Simulation summary

r²SCAN predicts that As3 Li1 O8 in C2/m ((001) in-plane biaxial strain of +1.5%) has an energy relative to the unstrained cell of 3.656 meV/atom and a mean in-plane stress, positive in tension of 3.721 GPa.
EAM (force field) predicts that Cu1 Pt1 Zr4 in I422 (remark: without LO-TO splitting) has a highest zone-center phonon frequency of 226 cm-1.